Li4BaSb2 in R-3m by LDA → calculated bandgap 0.43 eV
MgTiF6 in R-3 by mTASK → calculated bandgap 6.45 eV
ordered HgS0.5Se0.5 in P-4m2 by LDA → calculated bandgap 0.00 eV
Be2TeO in Cmmm by HSE → calculated bandgap 0.82 eV
SrIrZn2 in R3m, -4.5% (0001) biaxial strain by HSE12s → calculated bandgap 0.00 eV
Sr2ScSbO6 in I4/m, +1.6% biaxial strain in the (110) plane, other dimensions held by HSE → calculated bandgap 5.35 eV
rhombohedral Sb in R-3m, -3% biaxial strain in the (10-10) plane by GGA-PBEsol → calculated bandgap 0.00 eV; vs expt.: unstrained Sb (amorphous): band gap 0.1 eV
MgZn5S2Se4 in Cm, uniaxially strained by -1.5% along [001], zero transverse strain by HSE → calculated bandgap 2.82 eV